Calculated properties

Calculations on a surface W atom (bonded to 10 W, and to F of the adsorbate; level with the adsorbate-free surface's top heavy atom; one of 2 alike) beside reacted CF2 (split into CF (on W) and F (on W)) on bare (110)-oriented tungsten surface (adsorbed at an areal density of 0.88/nm²) with RPBE ΔSCF on r2SCAN+rVV10 geometries (remark: its lab check passed, but had no case like this; other products may be lower) yield a W 4f7/2 core-level binding energy (CLBE, Fermi-level reference, aligned to one measured peak) of 31.37 eV and a W 4f7/2 CLS relative to the substrate component of -0.02 eV.
With r2SCAN molecular dynamics, we obtain for one impact of a neutral 15 eV Ar atom on unsupported ML h-BN (normal incidence, on a line 0.71 Å from B and 0.73 Å from N, both at the top, slab at 0 K, depth measured down from the highest host atom, negative above it) (remark: one trajectory, not a mean) a nearest-neighbor distance of the projectile at t = 1.3 fs of 3.51 Å, a nearest-neighbor distance of the projectile at t = 8.9 fs of 2.88 Å, a nearest-neighbor distance of the projectile at t = 16.6 fs of 2.28 Å, a nearest-neighbor distance of the projectile at t = 26.4 fs of 1.75 Å, a nearest-neighbor distance of the projectile at t = 28.2 fs of 1.70 Å and a nearest-neighbor distance of the projectile at t = 65.7 fs of 2.95 Å.
Calculations on a Cl atom (in Cl4Mo; bonded to Mo; Cl-Mo 2.31 Å) of the adsorbed product of the step MoCl5 → MoCl4* + Cl* on bare (111)-oriented gold surface (adsorbed at an areal density of 0.86/nm²) with RPBE ΔSCF on r2SCAN+rVV10 geometries (remark: not checked against measurements; the real surface's full reconstruction is left out; the product may have lower forms) yield a BE(Cl 2p3/2) + Φ(adsorbate-free surface) − BE(Cl 2p3/2, Cl bonded to H in HCl gas) of -4.54 eV.
With LDA, we obtain for polar orthorhombic (Pca21) HfO$_{2}$ with Ba on 3.12% of the cation sites and Mo on 3.12% of the cation sites (0 GPa, one Hf$_{30}$BaMoO$_{64}$ quasirandom supercell, spatially uniform +P to −P switching, cross-plane oxygen motion through Pbcm) (remark: not checked against measurements) a barrier height for polarization switching of 143.1 meV per formula unit, an energy of the switched state referenced to the as-built state, dopants staying on the same sites of 0.6 meV per formula unit and a P$_{sp}$ (half the switching charge along c) of 67.0 μC/cm².
With TASK on r2SCAN geometries, we obtain for GaAlAs2 (P-4m2) with Si on 1.56% of the As sites (3.4×10²⁰ cm⁻³) (ordered alloy, periodic array of neutral dopants, at the undoped r2SCAN lattice, no spin-orbit coupling) (remark: the same calculation in HSE06 missed its lab check) a c-axis optical mass m*$_{opt}$ (undoped host, rigid bands, same hole concentration) of 0.460 mₑ and an optical effective mass perpendicular to the c axis of the undoped host in the rigid-band approximation at the same hole concentration of 0.466 mₑ.
With r2SCAN molecular dynamics, we obtain for one impact of a neutral 25 eV Ne atom on bare Si(100), with buckled dimers (p(2×2)) (incident along the normal, aimed at a point 0.1 Å from the highest Si atom, on a line that passes 0.10 Å from Si at the top and 1.82 Å from Si 1.4 Å below the top, slab at 0 K) (remark: not checked against measurements; the slab is thin for this impact; not converged with the k-mesh; one trajectory, not a mean) a count of broken slab bonds among the remaining atoms after relaxation of 10 and a count of newly formed bonds among the remaining slab atoms after relaxation of 15.
Calculations on an O atom (bonded to 1 In and 3 Ga; 3.15 Å from the defect) at interstitial H (charge +1; as a hydroxyl; nearest metals Ga at 2.3 Å, In at 2.6 Å, Ga at 2.8 Å, Ga at 2.8 Å and Ga at 2.9 Å) in amorphous In-Ga-Zn oxide (In:Ga:Zn = 1:2:1) with r2SCAN (remark: not checked against measurements; a learned potential made the glass; without the cell's charged background, about 0.2 eV higher per unit of positive charge; with the core hole its sign may differ) yield an O 1s binding energy shift without final-state effects, relative to the O average in the defect-free film of 0.18 eV and an initial-state O 1s core-level binding energy shift relative to the same atom in the defect-free structure of 0.04 eV.
With r2SCAN-D4/SMD//B3LYP-D4, we obtain for NH$_{3}$-assisted hydrolysis of the Si–N bond in the silicon nitride cluster model Si(NHSiH$_{3}$)(OH)$_{2}$-NHSiH$_{3}$ in aqueous solution (3 extra explicit H2O, [etchant] = 1 M, associative pathway) (remark: this method missed its lab check) a reactant-complex free energy at 25 °C, referenced to the free reactants of 7.6 kJ/mol, a first transition-state free energy with respect to infinitely separated reactants (silicon–oxygen bond formation and hydrogen transfer, 25 °C) of 42.7 kJ/mol, a ΔG for forming the first intermediate, an adduct, from the separate reactants at 25 °C of 45.2 kJ/mol, a TS2 free energy referenced to the free reactants (H-transfer step, T = 25 °C) of 50.2 kJ/mol, a Gibbs free energy of the second intermediate (adduct) relative to the separated reactants at 25 °C of 27.8 kJ/mol and a G(product complex) − G(separated reactants) at 25 °C of -23.8 kJ/mol.
Calculations on B on Si's site next to C on N's site in Si2N2O (Cmc21) (charge -1, spin 1/2, about C1 symmetry, nucleus: C with 1 B at 1.63 Å and 2 Si at 1.81 Å, part of the defect and with the most spin) with r2SCAN on HSE06 geometries yield a site spin magnetisation (Voronoi-cell integration) of 0.789 electrons.
Calculations on diffusion of Ag along the fcc Ir Σ5 (210)[001] symmetric tilt GB with r2SCAN (remark: this method missed its lab check) yield a migration energy of the substitutional silver–iridium vacancy complex along [001] of 2.02 eV, a migration energy of the substitutional silver–iridium vacancy complex along [1-20] of 2.36 eV, a migration activation energy E$_{m}$ of interstitial(cy) Ag parallel to [001] of 1.99 eV and a migration activation energy E$_{m}$ of interstitial(cy) Ag parallel to [1-20] of 2.67 eV.
With rev-vdW-DF2, we obtain for SiH$_{3}$SiH$_{2}$ on the (321) surface of molybdenum precovered with 3.6 N(CH$_{3}$)$_{2}$ species per nm² (supercell area of 1.11 nm²) (remark: an adsorbed state may be short-lived) a d$_{min}$(Si–Mo), adsorbate Si to surface Mo of 2.48 Å, a d$_{min}$(H–Mo), adsorbate H to surface Mo of 1.85 Å, a r$_{max}$(Si–H), adsorbate-internal bonds of 1.70 Å and an adsorbate Si–Si bond length of 2.36 Å.
Calculations on SiH$_{3}$N(CH$_{3}$)$_{2}$* dissociation into SiH$_{2}$N(CH$_{3}$)$_{2}$* and H* on Si-terminated TaSi$_{2}$(10-12) with 7.9 preadsorbed Br atoms per nm² (supercell area of 1.53 nm²) with r2SCAN+rVV10//rev-vdW-DF2 (remark: the same calculation in rev-vdW-DF2 missed its lab check on clean surfaces' barriers; the layer has a lower arrangement that the search missed; the surface itself rearranges; the layer rearranges into a higher form than its reference, and a lower one may exist; may include a further rebuilding of the surface) yield a transition-state energy referenced to the vapour-phase reactant of 0.94 eV.
With r2SCAN, we obtain for the •Si≡O3 defect near the SiO$_{2}$/Si(001) interface (3.1 Å into the amorphous SiO2 from interface 1, total charge 0, reaction: Si-Cl + H2O → Si-OH + HCl) (remark: one path at one site in one model; the top is that of the reactants' approach, before the bond breaks; not checked against measurements) a relative energy of the transition structure (zero: neutral passivated defect alone + gaseous H$_{2}$O) of 0.54 eV.
With r2SCAN+rVV10//rev-vdW-DF2, we obtain for the reaction Rh(C2H4)2(acac)* → Rh(CH3C(O)CHC(CH2)O)(C2H4)2* + H* on Rh(211) precovered with 4.5 Si per nm² (1.78 nm² cell, acac: acetylacetonate) (remark: the same calculation in rev-vdW-DF2 missed its lab check on clean surfaces' barriers; the slab's lower magnetic state isn't used) a forward activation barrier from the adsorbed reactant of 0.58 eV and a transition-state energy referenced to the vapour-phase reactant of -3.19 eV.
With r2SCAN, we obtain for an Al vacancy near the interface of pseudomorphic Al0.25Ga0.75N on GaN(0001) (1.0 Å into the Al0.25Ga0.75N from interface 2, the N face, (000-1), of GaN against Al0.25Ga0.75N, at a site bonded to 4 N, Fermi level at the VBM of GaN, against fcc Al) (remark: one site in one model; a broken-symmetry spin state; not checked against measurements) an E^f (q = +1) of 9.36 eV.
Calculations on chromium replacing gallium in wurtzite gallium nitride (charge -1, spin 2, about C3v symmetry, nucleus: N with 3 Ga at 1.92 Å and 1 Cr at 2.02 Å, 2.02 Å from the atom with the most spin) with HSE06 yield a spin-up minus spin-down p occupation in the atom's PAW sphere of -0.018 electrons.